| compound | space group | system | functional | remark | enthalpy relative to the trigonal prismatic 2H phase [meV/atom] |
|---|---|---|---|---|---|
| NbS2 | R3m | at 8 GPa | rVV10 | doubtful: it includes the strain energy of another functional's geometry | -8.11 |